Calculated properties

Ba3Dy2P4S16 [Pbcn] (on the r2SCAN structure) was studied in HISS (remark: 4f levels left out), where its computed VBM–CBM gap equals 3.85 eV.